compound & space group & case & measured & functional & theoretical VBM–CBM gap [eV] \\
\hline
tetragonal AgCuGa$_{2}$Se$_{4}$ & I$\bar{4}$, tetragonal & - & - & hybrid DFT (HSE06) & 1.25 \\
Se$_{3}$SnTeTi & - & sheet & - & DFT (PBE) & 0.00 \\
SnSi4Ge5 & Imm2 & +2% biaxial strain in the (001) plane, other dimensions held & - & GFN1-xTB (tight binding) & 0.20 \\
SnPbHf2O6 & Amm2 & - & - & DFT (PBE) & 2.35 \\
wurtzite Si$_{0.5}$Ge$_{0.5}$ & - & -2.4% biaxial strain in the (0001) plane, other dimensions held & Si0.5Ge0.5 (alloy, amorphous): optical gap = 1.43 eV (film, hydrogenated a-Si,Ge:H, about 50 at.% Ge, magnetron sputtered, Tauc plot) & GFN1-xTB (tight binding) & 0.39 \\
triclinic In$_{2}$N$_{4}$ScY & P$\bar{1}$, triclinic & - & - & PBEsol+SOC & 0.80 \\
wurtzite ClCu & - & +1.6% uniaxial strain along [1-100], other dimensions held & unstrained ClCu (F-43m): band gap = 3.3 eV (approximate) & r²SCAN+D3(BJ) & 1.02 \\
orthorhombic Fe$_{3}$Mn & Pmm2, orthorhombic & - & - & DFT (r2SCAN) & 0.00 \\